With PBE+D4, we obtain for ordered GaSe0.5S0.5 [No. 156] (P3m1 site ordering, fraction of unlike pairs = 33%) (remark: doubtful: it includes the strain energy of another functional's geometry) an energy relative to the P-6m2 ordering with 33% unlike pairs of 0.029 meV atom⁻¹.
Calculations on TaAsCl [No. 187] (P-6m2 site ordering, fraction of unlike pairs = 0%) with LDA (remark: doubtful: it includes the strain energy of another functional's geometry) yield an energy relative to the P-6m2 ordering with 33% unlike pairs of -78.14 meV atom⁻¹.